Calculated properties

## Rb₂Zn₃(P₂O₇)₂ (P2₁)
DFT-r2SCAN results
average net Bader charge per Rb atom: 0.91 e
average net Bader charge per Zn atom: 1.42 e
average net Bader charge per P atom: 3.88 e
average net Bader charge per O atom: -1.54 e

## LaY₂Rh₃ (P3̄m1)
DFT-r2SCAN results
average net Bader charge per La atom: 1.30 e
average net Bader charge per Y atom: 1.62 e
average net Bader charge per Rh atom: -1.51 e

## ErCr₂Si₂ (I4/mmm)
DFT-r2SCAN results
net moment of the non-4f electrons: 0.00 μB per formula unit

## YSc₂Ni₄Ge₄ (Immm)
DFT-r2SCAN results
interband ε_2 at 3 eV: 16
interband ε_2 at 5 eV: 9.7

## K₃Sr(PO₄)₂ (C2/m)
DFT-r2SCAN results
density of states effective mass for electrons: 14 m₀
CB effective density of states at 300 K: 1.3e+21 per cm³
spacing of the two lowest conduction bands in the spin channel of the CBM: 4.63 eV
hole effective mass: 15 m₀
m_dh*: 15 m₀
VB effective density of states at 300 K: 1.5e+21 per cm³

## Rh₂ZrSb (P6₃/mmc)
DFT-r2SCAN results
zz component of the Rh electric-field-gradient tensor in its principal axis system: -8.97 ×10²¹ V/m²
EFG asymmetry parameter η at the Rh site: 0.00
zz component of the Zr electric-field-gradient tensor in its principal axis system: -4.86 ×10²¹ V/m²
EFG asymmetry parameter η at the Zr site: 0.00
abs(C_Q) for Zr: 20.7 MHz
highest NQR transition frequency for Zr: 6.21 MHz

## MoNF3 (P-1)
r2SCAN+rVV10 results
in-plane conduction-band effective mass: 46 m₀
density of states effective mass for electrons: 25 m₀
CB effective density of states at 300 K: 3.2e+21 per cm³
energy separation between the two lowest conduction bands: 0.00 eV
hole effective mass: 4.5 m₀
intralayer hole effective mass: 3.0 m₀

## ScWF₆ (R3̄)
r2SCAN+U results
effective mass of electrons: 14.00 m₀